DFT results

With r2SCAN, we obtain for Ca4AuInN2 (Amm2) a unscreened plasma energy of free electrons of 2.18 eV, a least unscreened plasma energy over polarisations of 0.49 eV, a lowest plasmon of 5.22 eV, a sunlight absorbed by an opaque piece of 56 %, a daylight through a 10 nm film of 44 % and a width of hyperbolic range of 0.39 eV.
With r2SCAN, we obtain for CaAu4Si (Cmcm) a unscreened plasma energy of free electrons of 4.71 eV, a least unscreened plasma energy over polarisations of 3.54 eV, a lowest plasmon of 12.12 eV, a plasmonic quality −ε1/ε2 at 633 nm of 0.83, a sunlight absorbed by an opaque piece of 31 % and a daylight through a 10 nm film of 32 %.